Within r²SCAN, the polar Pca2₁ phase of Hf0.5Zr0.5O2 with 6.25 cat.% Er and compensating vacancies on 1.56% of O sites (uniform cation-plane-crossing switching path through Pbcm (oxygen crosses), (001) film, ε_biax = 0%, one quasirandom Hf15Zr15Er2O63 cell) (remark: the same calculation in r2SCAN+rVV10 missed its lab check; real films switch at far lower fields) is found to have a forward intrinsic coercive field (maximum-slope estimate from the switching path) of 18.0 MV/cm and an ideal coercive field from the steepest point of the switching energy profile, backward of 17.4 MV/cm.